| formula | space group | system | theory | remark | result |
|---|---|---|---|---|---|
| CuAu-ordered CuGaS2 | P-4m2 | - | PET-OMAD-S (machine-learned potential) | - | arithmetic mean of the Voigt and Reuss shear moduli 33.72 GPa; E_VRH 89.17 GPa; elastic modulus C11 138.1 GPa; elastic modulus C12 42.59 GPa; elastic modulus C13 69.89 GPa; elastic modulus C33 112.1 GPa |
| TiSn2Se6 | C2/m | -3% biaxial strain in the (001) plane | r²SCAN+rVV10 | without LO-TO splitting | highest phonon wavenumber at q = 0 (without LO–TO splitting) 278 cm⁻¹ |
| Y2IrSi | Amm2 | -1% uniaxial strain along [001] | r²SCAN+SOC | - | DOS within ~0.2 eV of EF 0.632 states/eV per atom; mean Fermi speed 3.189 10⁵ m/s; strain-induced change in total energy 0.395 meV per atom; uniaxial tensile stress (negative in compression) -0.698 GPa |
| GaIn3As4 | P-3m1 | - | r²SCAN | without LO-TO splitting | highest phonon wavenumber at q = 0 (without LO–TO splitting) 151 cm⁻¹ |
| Sn5Ge4Si3 | P3m1 | - | SCAN+rVV10 | - | volume 26.4 Å3/atom |
| Ti3In | P4/mmm | - | PBEsol | - | DOS within ~0.2 eV of EF 1.690 states/eV per atom; mean Fermi speed 1.919 10⁵ m/s |
| NbRh | P2/m | at 6 GPa | PET-OMat-S (machine-learned potential) | without LO-TO splitting | highest phonon wavenumber at q = 0 (without LO–TO splitting) 221 cm⁻¹ |
| Ag4Ge2S2Te3Se | P1 | - | r²SCAN | - | bulk modulus K 46 GPa |
| H6S2IBr | R3m | - | r²SCAN+D3(BJ) | doubtful: it relaxed to a cell whose proportions differ from the given one's by over 8% | formation energy per atom -0.29 eV atom⁻¹ |
| Ca3N2 | P-3m1 | -2.4% biaxial strain in the (10-10) plane | r²SCAN | - | softest optical mode frequency at q = 0 (negative if unstable) 120.6 cm⁻¹ |
| MgRuNiAl | F-43m | - | HSE06 | - | softest optical mode frequency at q = 0 (negative if unstable) 210.6 cm⁻¹ |
| MgY3N | Pmmm | - | WC | - | DOS within ~0.2 eV of EF 0.809 states/eV per atom |
| La2AuSi3 | P-6m2 | - | WC | - | DOS within ~0.2 eV of EF 0.583 states/eV per atom |
| ScPtPdZn | I-4m2 | - | PBEsol | - | ΘD (elastic) 307.2 K |
| Mg4NiRh | P2/m | - | HISS | - | computed band gap 0.00 eV |
| Ta2NbAsN2 | Amm2 | - | LDA | - | DOS within ~0.2 eV of EF 0.097 states/eV per atom |
| Cd5Sn3Se8 | R-3m | -3% biaxial strain in the (0001) plane | PET-OMat-S (machine-learned potential) | without LO-TO splitting | highest phonon wavenumber at q = 0 (without LO–TO splitting) 153 cm⁻¹ |
| Rb2RuClBr5 | I4mm | on the lattice of Cs2RuClBr5 | vdW-DF2 | - | magnetic moment per atom 0.22 Bohr magnetons per atom |
| TiW2Ru | Immm | - | HSE12s | - | computed band gap 0.00 eV |
| CaMg2NAs | P4/mmm | - | r²SCAN | - | E_onset (α = 10 μm⁻¹) 1.804 eV; spectral reflectance at 589 nm 29.85 %; real part of the complex refractive index at 589 nm 3.289; extinction coefficient κ (λ = 589 nm) 0.599; real part of the complex refractive index at 193 nm 1.302; extinction coefficient κ (λ = 193 nm) 2.021 |
| rhombohedral Ir3Te8 | - | - | PET-OMAD-S (machine-learned potential) | - | arithmetic mean of the Voigt and Reuss shear moduli 51.24 GPa; E_VRH 126.6 GPa; elastic modulus C11 143.0 GPa; elastic modulus C12 45.69 GPa; elastic modulus C13 51.59 GPa; elastic modulus C33 134.2 GPa |
| BaPtCuGe2 | I-4m2 | - | LDA | - | DOS within ~0.2 eV of EF 0.575 states/eV per atom |
| LuAu5 | F-43m | - | SevenNet-0 (machine-learned potential) | - | arithmetic mean of the Voigt and Reuss shear moduli 16.28 GPa; E_VRH 46.69 GPa; elastic modulus C11 127.9 GPa; elastic modulus C12 113.9 GPa; elastic modulus C44 28.32 GPa; polycrystalline Poisson's ratio ν (Hill average) 0.434 |
| PdMn3B2 | Fmm2 | - | MACE-MPA-0 (machine-learned potential) | - | volume 9.8 Å3/atom |
| AuNi7 | Fm-3m | - | PBEsol | - | volume 11.3 Å3/atom |
| Lu2PbBr2 | R-3m | - | rVV10 | without LO-TO splitting | highest phonon wavenumber at q = 0 (without LO–TO splitting) 145 cm⁻¹ |
| Hf2CrAuC | P4/mmm | at 4 GPa | HSE12s | - | softest optical mode frequency at q = 0 (negative if unstable) 93.05 cm⁻¹ |
| Ga3AlSb2PN | Pm | - | r²SCAN | - | average bond length from Sb to its 4 closest atoms 2.619 angstrom; average bond length from P to its 4 closest atoms 2.369 angstrom |
| BaCuF4 | P4/mbm | - | SevenNet-l3i5 (machine-learned potential) | without LO-TO splitting | highest phonon wavenumber at q = 0 (without LO–TO splitting) 472 cm⁻¹ |
| Al5PAs2Sb2 | R3m | - | r²SCAN | - | electron band mass 0.35 m_e |
| K2CuIrH6 | P-3m1 | - | mBJ | doubtful | directionally averaged hole effective mass (harmonic mean) 4.726 m_e |
| MgZn4Se2Te3 | R3m | - | HISS | - | volume 27.0 Å3/atom |